Formula  Symmetry  Theory  Remark  E_f [eV atom⁻¹]  measured
Cu₂CrSnS₄  I4̄2m, no. 121  GGA-PBE  -  -0.34  -
ScNbCl₈  P2, no. 3  GGA-PBE  doubtful: it includes the strain energy of another functional's geometry  -1.64  -
Mn₂CoPd  P4/mmm, no. 123  GGA-PBEsol  -  0.00  -
zirconium orthosilicate (ZrSiO₄)  P6̄m2, no. 187  r²SCAN  -  -3.24  ZrSiO4 (zircon, I41/amd): formation enthalpy -2033.4 kJ/mol (298 K)
Nb₃Si₅C₄Ge₄  Pm, no. 6  TPSS  doubtful: it includes the strain energy of another functional's geometry  0.06  -
Pb2CdI6  P3m1  LDA  -  -1.01  -
BiSbSe₃  Immm, no. 71  GGA-PBE  -  -0.08  -
LiZn₃SbO₆  R3̄c, no. 167  GGA-PBEsol  -  -1.43  -
ideal β-cristobalite germanium oxide  -  r²SCAN  -  -1.60  GeO2 (phase not stated): formation enthalpy -535 kJ/mol, or -1.85 eV/atom
MgZnMnO₄  Imma, no. 74  PBE+U  -  -2.23  -
ordered W₀.₅Mo₀.₅S₃  Amm2, no. 38  rVV10  -  -0.32  -
Cd₆GaBi  R3̄m, no. 166  rev-vdW-DF2  doubtful: it includes the strain energy of another functional's geometry  0.09  -
ordered Ge₀.₈₇₅Si₀.₁₂₅  P3m1, no. 156  GGA-PBEsol  -  0.01  -
SnGe2SiO8  C2/m  GGA-PBEsol  -  -1.99  -
Li₁₈Pb₅Si₃  P3m1, no. 156  PET-OMat-S (machine-learned potential)  -  -0.25  -
HfCoB  Pmma, no. 51  GGA-PBE  -  -0.67  -
Ti₂Nb₂CN₃  Pmmm, no. 47  GGA-PBEsol  -  -1.42  -
PtRu5  P-3m1  r²SCAN  doubtful: it includes the strain energy of another functional's geometry  0.08  -
ordered W₀.₂₅Mo₀.₇₅STe  P3m1, no. 156  r2SCAN+rVV10  doubtful: it includes the strain energy of another functional's geometry  -0.55  -
Sr2ZrSnO6  P4/m  PW91  doubtful: it includes the strain energy of another functional's geometry  -2.83  -
TaNbTe8  P422  r²SCAN  doubtful: it includes the strain energy of another functional's geometry  -0.32  -
ordered CsTa₀.₅Nb₀.₅O₃  P4/mmm, no. 123  WC  -  -2.43  -
ordered Hf₀.₅Zr₀.₅MoSi  Pmc2₁, no. 26  PET-OMat-S (machine-learned potential)  -  -0.71  -
ordered NaTa₀.₅Nb₀.₅O₃  R3, no. 146  GGA-PBE  -  -2.56  -
HfSnSe₄  R3̄m, no. 166  SevenNet-0 (machine-learned potential)  -  -0.70  -
Bi5Sb3Se12  Pm  r²SCAN  -  -0.36  -
NaInFe₄O₈  F4̄3m, no. 216  LDA  not the ground state; doubtful: it includes the strain energy of another functional's geometry  -1.52  -
ordered SnGe₁.₅Si₀.₅N₄  Cm, no. 8  PET-OMAD-S (machine-learned potential)  -  -0.17  -
Ag2In2Sn  Cm  LDA  doubtful: it includes the strain energy of another functional's geometry  0.05  -
Cu₃ZnO₄  Pmm2, no. 25  GGA-PBEsol  -  -0.71  -
Sr₃GeSe  P3m1, no. 156  GGA-PBEsol  -  -0.87  -
Cd5Zn3S4Se4  Cm  GGA-PBEsol  -  -0.61  -